Calculated properties

α-cristobalite SiO2(101) with a single-silanol density of 4.9 nm⁻², band of the C-H stretch of CH bonded to two C and Hf (8 modes per cell) at the reacting site after the step O-H* + Hf(MeCp)2Me(OMe) → O-Hf(MeCp)2(OMe)* + CH4, 1.6 nm² supercell by rev-vdW-DF2 (remark: not checked against measurements; the product may have lower forms) -> IR intensity per cell with the field normal to the surface 5.7 km/mol
bare p(2x2) Si(100) slab with buckled Si–Si dimers, band of the antisymmetric C-H stretch of CH3 bonded to Si (6 modes per cell) at the reacting site after the step SiMe3(NMe2) → SiMe3* + NMe2*, 1.2 nm² supercell by DFT (PBEsol) (remark: not checked against measurements; the product may have lower forms; rough, from few k-points) -> IR intensity per cell summed over both in-plane directions 23 km/mol